1. SnGeBi3SbSe8, sheet: PBEsol energy of mixing from SnGeBi4Se8 and SnGeSb4Se8 as such sheets -0.449 meV/atom